{"formula": "bare W(110)", "case": "reaction MoCp2H2 → MoH(C5H5)2* + H* (MoCp2H2 = bis(cyclopentadienyl)dihydridomolybdenum) at a full inhibitor layer of aniline (bound by aniline → C6H6N* + ½ H2; 2.7 per nm²), less one molecule per cell,, 1.48 nm² cell", "xc": "optB88-vdW//r2SCAN+rVV10", "remark": "not checked against measurements; from a constrained structure, not a true saddle", "transition-state energy referenced to the reactants at infinite separation [eV]": -1.00, "E_TS − E_IS, with the adsorbed state as initial state (IS) [eV]": 0.56, "ΔE‡ shift of the TS level by the inhibitor (inhibited − uninhibited, best site on each) [eV]": 3.26}
{"formula": "dehydrated amorphous SiO2 with 1.4 free OH groups per nm² and strained, exposed Si atoms", "case": "reaction O-H* + Hf(NMe2)4 → O-Hf(NMe2)3* + HNMe2 (Hf(NMe2)4 = tetrakis(dimethylamido)hafnium) at a full inhibitor layer of aniline (bound by aniline → C6H6N* + H*; 1.4 per nm²), 1.45 nm² cell", "xc": "rev-vdW-DF2//r2SCAN+rVV10", "remark": "not checked against measurements; from a constrained structure, not a true saddle; one patch of a glass that a learned potential made; the slab has a lower form", "transition-state energy referenced to the reactants at infinite separation [eV]": -0.96, "E_TS − E_IS, with the adsorbed state as initial state (IS) [eV]": 0.67}
{"formula": "bare TiN(100)", "case": "reaction MoCl5 → MoCl4* + Cl* at a full inhibitor layer of ethanethiol (bound by EtSH → C2H5S* + ½ H2; 5.0 per nm²), less one molecule per cell,, 1.78 nm² cell", "xc": "optB88-vdW//r2SCAN+rVV10", "remark": "not checked against measurements; from a constrained structure, not a true saddle", "transition-state energy referenced to the reactants at infinite separation [eV]": -2.63, "E_TS − E_IS, with the adsorbed state as initial state (IS) [eV]": 0.69, "ΔE‡ shift of the TS level by the inhibitor (inhibited − uninhibited, best site on each) [eV]": 2.44}
{"formula": "clean Ru(0001)", "case": "reaction Ru(tmm)(CO)3 → C7H5O3Ru* + H* (by C-H scission; Ru(tmm)(CO)3 = tricarbonyl(trimethylenemethane)ruthenium) at a full inhibitor layer of 1,2-ethanedithiol (bound by ethanedithiol → C2H5S2* + ½ H2; 3.2 per nm²), 1.57 nm² cell", "xc": "rev-vdW-DF2//r2SCAN+rVV10", "remark": "not checked against measurements", "transition-state energy referenced to the reactants at infinite separation [eV]": 0.84, "E_TS − E_IS, with the adsorbed state as initial state (IS) [eV]": 1.20, "ΔE‡ shift of the TS level by the inhibitor (inhibited − uninhibited, best site on each) [eV]": 3.88, "reaction energy to the adsorbed products, relative to the separated reactants [eV]": 0.41}